{"compound": "K2BaTa2O7", "space_group": "#139", "system": "external pressure of 8 GPa", "method": "HSE06", "lowest zone-centre optic mode frequency (negative when imaginary) [1/cm]": 75.62}
{"compound": "Hg3Zn2S4Te", "space_group": "R3m", "method": "PET-MAD-S 1.6 (machine-learned potential)", "lowest zone-centre optic mode frequency (negative when imaginary) [1/cm]": 19.60}
{"compound": "MgAgInAl", "space_group": "#8", "method": "HSE06", "remark": "doubtful: it includes the strain energy of another functional's geometry", "formation energy per atom [eV per atom]": -0.04}
{"compound": "cubic AlN", "space_group": "#216", "method": "HSEsol", "computed electronic band gap [eV]": 4.49, "observed": "band gap 5.34 eV (zinc blende, indirect)"}
{"compound": "ordered Rh2NiAl0.5In2.5", "space_group": "#139", "method": "r²SCAN", "remark": "without LO-TO splitting", "highest-frequency Γ mode without LO–TO splitting [1/cm]": 256}
{"compound": "Na2PbCl6", "space_group": "#164", "method": "r²SCAN", "remark": "doubtful: two programs disagree under PBEsol", "harmonic mean of the directional hole effective masses [mₑ]": 1.935}
{"compound": "In3TaS4", "space_group": "#217", "method": "GGA-PBEsol", "bulk modulus B [GPa]": 26}
{"compound": "HfW3", "space_group": "#123", "method": "r2SCAN+SOC", "formation energy per atom [eV per atom]": 0.11}
{"compound": "Ba2CoAuN", "space_group": "P4/mmm", "method": "GGA-PBEsol", "computed electronic band gap [eV]": 0.00}
{"compound": "TiW2N3", "space_group": "P63mc", "method": "r²SCAN", "average DOS within approximately ±0.4 eV of the Fermi level [states/eV per atom]": 0.511}
{"compound": "HfMo3C2N2", "space_group": "P3m1", "method": "r²SCAN", "calculated density [g/cm³]": 10.03, "mean nearest-neighbor separation [Å]": 2.194, "a [Å]": 2.940, "length of lattice vector c [Å]": 11.47, "⟨d⟩ from the Mo site to its 6 NNs [Å]": 2.198}
{"compound": "TiRh2In", "space_group": "#225", "method": "r²SCAN", "mean atomic volume [Å^3/atom]": 15.5}
{"compound": "VMoSiGe", "space_group": "Pmm2", "method": "r²SCAN", "average DOS within approximately ±0.2 eV of the Fermi level [states/eV per atom]": 0.635}
{"compound": "SrMgO2", "space_group": "P4/nmm", "method": "HSE06", "calculated density [g/cm³]": 4.366, "mean nearest-neighbor separation [Å]": 2.107, "a [Å]": 3.817, "length of lattice vector c [Å]": 7.514, "⟨d⟩ from the Sr site to its 14 NNs [Å]": 2.994}
{"compound": "Cd2Mg4S5O", "space_group": "Cm", "method": "r²SCAN", "conduction-band effective mass [mₑ]": 0.25}
{"compound": "Mo2GeSi3", "space_group": "C2", "system": "on the lattice of Ti2GeSi3", "method": "r²SCAN", "computed electronic band gap [eV]": 0.00}
{"compound": "KCaBN2", "space_group": "#119", "method": "HSE06", "computed electronic band gap [eV]": 2.52}
{"compound": "Ti3Mo3Au2", "space_group": "#155", "method": "PET-MAD-S 1.6 (machine-learned potential)", "elastic stiffness constant C44 [GPa]": 78.10, "isotropic Poisson ratio (VRH)": 0.313, "longitudinal acoustic velocity (polycrystalline average) [km s⁻¹]": 5.086, "polycrystalline shear wave velocity [km s⁻¹]": 2.655, "ΘD (elastic) [K]": 351.8}
{"compound": "Ti6SeO5", "space_group": "#189", "method": "N12", "remark": "without LO-TO splitting", "highest-frequency Γ mode without LO–TO splitting [1/cm]": 496}
{"compound": "ordered GaP0.4As0.4Sb0.2", "space_group": "#160", "system": "+0.5% (10-10) biaxial strain", "method": "r²SCAN", "remark": "without LO-TO splitting", "highest-frequency Γ mode without LO–TO splitting [1/cm]": 364}
{"compound": "LaAgZnSb2", "space_group": "#156", "method": "GGA-PBEsol", "formation energy per atom [eV per atom]": -0.50}
{"compound": "ZrPbPtS6", "space_group": "P3m1", "method": "rVV10", "bulk modulus B [GPa]": 43}
{"compound": "WS2", "space_group": "P63mc", "method": "HISS+SOC", "computed electronic band gap [eV]": 0.00, "observed": "WS2 (layered hexagonal): band gap 1.35 eV (indirect, bulk)"}
{"compound": "ordered Ga0.25Al0.75P0.5Sb0.5", "space_group": "#160", "system": "+3.6% shear, axes [11-20] and [1-100]", "method": "PET-MAD-S 1.6 (machine-learned potential)", "elastic strain energy [meV per atom]": 3.726, "shear stress component [GPa]": 1.311}